PbRhTiLi (F-43m) by DFT (PBEsol) (remark: without LO-TO splitting) => highest-frequency Γ mode without LO–TO splitting 387 1/cm
Al3InAs2Sb2 (R3m), pressurized to 6 GPa by PET-OMAD-S (machine-learned potential) (remark: without LO-TO splitting) => highest-frequency Γ mode without LO–TO splitting 389 1/cm
TaBS (R-3m) by rVV10 (remark: without LO-TO splitting) => highest-frequency Γ mode without LO–TO splitting 666 1/cm
AuAlI4 (I-4) by r2SCAN meta-GGA (remark: without LO-TO splitting) => highest-frequency Γ mode without LO–TO splitting 324 1/cm
HfCu2Rb2S4 (C222), uniaxially strained by +1.5% along [001] by r2SCAN meta-GGA (remark: without LO-TO splitting) => highest-frequency Γ mode without LO–TO splitting 386 1/cm
AuAgPt2 (P2/m), -1% equibiaxial strain in (001) by HSE06 hybrid DFT (remark: without LO-TO splitting) => highest-frequency Γ mode without LO–TO splitting 208 1/cm
Al6CoSr (P4/mmm) by PET-OMat-S (machine-learned potential) (remark: without LO-TO splitting) => highest-frequency Γ mode without LO–TO splitting 366 1/cm
CoCaLiH6 (F-43m) by DFT-LDA (remark: without LO-TO splitting) => highest-frequency Γ mode without LO–TO splitting 1916 1/cm